Computed values

[r²SCAN] Y2Cu3AlGa (space group Cm): Ga–neighbour distance averaged over the 5 closest atoms = 2.603 Å, Al–neighbour distance averaged over the 5 closest atoms = 2.585 Å